Q: What does DFT-LDA give for HfNbSe₈Zr₂ (C2/m, monoclinic)?
A: The N(E) within ~0.4 eV of E_F is 0.365 states/eV per atom.

Task: estimate the DFT (PBEsol) result for Au₂Y₃Zn (P4/mmm, tetragonal).
Answer: N(E) within ~0.4 eV of E_F 0.731 states/eV per atom

Task: estimate the AM05 result for Al3In2NAs4 (Imm2).
Answer: N(E) within ~0.4 eV of E_F 0.054 states/eV per atom

Q: What does r2SCAN+D3(BJ) give for S₆Te₂TiW₃ (P3m1, trigonal)?
A: The N(E) within ~0.4 eV of E_F is 0.170 states/eV per atom.

Task: estimate the DFT (PBEsol) result for GeNb₂Ni₂Si (Imma, orthorhombic).
Answer: N(E) within ~0.4 eV of E_F 0.704 states/eV per atom, Hill shear modulus 97.16 GPa, Young's modulus (Voigt–Reuss–Hill average) 252.8 GPa, max. Γ phonon freq. (computed cell) 402.9 cm-1, energy of mixing ΔE_mix (reference states: NbNiSi and NbNiGe, both in space group P4/nmm) 2.872 meV atom⁻¹ and isotropic Poisson ratio (VRH) 0.301

Q: What does vdW-DF-cx give for In₅Mg₂Ni₄Sn (P4̄2m, tetragonal)?
A: The N(E) within ~0.4 eV of E_F is 0.490 states/eV per atom.

Q: What does vdW-DF3-opt2 give for SnVZr (I4/mmm, tetragonal)?
A: The N(E) within ~0.4 eV of E_F is 0.774 states/eV per atom.

Q: What does r2SCAN meta-GGA give for Ba₃CaGe₄Zn₄ (C2/m, monoclinic)?
A: The N(E) within ~0.4 eV of E_F is 0.247 states/eV per atom, the max. Γ phonon freq. (computed cell) is 211.0 cm-1 and the energy of mixing ΔE_mix (reference states: BaZnGe and CaZnGe, both in space group P63/mmc) is 19.11 meV atom⁻¹.